Calculated properties

## reaction Ti(CH3CH(CH3)O)2(NH3)* → Ti(CH3CH(CH3)OH)(CH3CH(CH3)O)(NH2)* on N/Ti-terminated TiN(100)
optB88-vdW//rev-vdW-DF2 results
remark: the same calculation in rev-vdW-DF2 missed its lab check
intrinsic activation energy of the surface step, from the adsorbed reactant: 1.10 eV

## hydrogenated amorphous silicon-carbon alloy (a-SiC:H) with 42 at.% H (model composition Si₄₀C₄₄H₆₀), one CH4 molecule, at one cell's bottleneck, centred 1.52 Å from the nearest atom of the undisturbed glass, closest contact H to H 1.77 Å, at the transition state
r2SCAN+rVV10 results
remark: the glass is a bond-switching model; a lower path may be missing
13th highest guest harmonic frequency in the frozen-host approximation: 290 cm⁻¹
14th highest guest harmonic frequency in the frozen-host approximation: 230 cm⁻¹

## gaseous C5Me5H⁺, doublet, cation of: pentamethylcyclopentadiene
ωB97X-D3(BJ) results
shortest carbon–hydrogen bond length: 1.097 angstrom
longest bonded C–H distance: 1.108 angstrom
shortest C–C bond length: 1.404 angstrom
largest bonded C–C distance: 1.537 angstrom

## gaseous germanium tetrachloride (GeCl4), Cl atom (bonded to Ge; one of 4 alike), isolated molecule
r2SCAN on r2SCAN+rVV10 geometries results
atoms-in-molecules (AIM) charge on Cl in the ground state: -0.48 e
Q_Bader of Cl (final state, incl. core-hole charge): 0.17 e

## cubic AlP, S substitutional on P (SP), charge +1
DFT-r2SCAN results
interatomic separation r(S-Al) for the 4 Al atoms closest to S: 2.44 angstrom
force constant k of the S–Al stretch (4 nearest Al atoms): 2.7 eV/Å²

## non-crystalline In–Ga–Zn oxide with [In]:[Ga]:[Zn] = 1:1:2, O atom (bonded to 1 In and 3 Zn at 1.96 to 2.22 Å), defect-free, quenched sample 1
HSE06 on r2SCAN geometries results
remark: such values missed their lab check; a learned potential made the glass
¹⁷O quadrupolar coupling constant C_Q: -2.22 MHz

## amorphous InGaZnO₄ generated with a cooling rate of 270 K/ps, Zn atom (bonded to 4 O at 1.96 to 2.01 Å), defect-free, quenched sample 6
DFT-r2SCAN results
remark: such values missed their lab check; a learned potential made the glass
⁶⁷Zn quadrupole coupling C_Q (eQV_zz/h): 24.5 MHz
asymmetry ηQ of the quadrupole coupling tensor: 0.60

## non-crystalline In–Ga–Zn oxide with [In]:[Ga]:[Zn] = 1:3:6, O atom (bonded to 2 Ga and 1 Zn; 3.16 Å from the defect) at an O vacancy (charge +2; the missing O was bonded to 1 In, 1 Ga and 1 Zn; nearest metals Ga at 2.3 Å, Zn at 2.4 Å, In at 2.5 Å, Ga at 2.7 Å and Zn at 3.2 Å)
HSE06 on r2SCAN geometries results
remark: such values missed their lab check; a learned potential made the glass
¹⁷O quadrupolar coupling constant C_Q: 4.78 MHz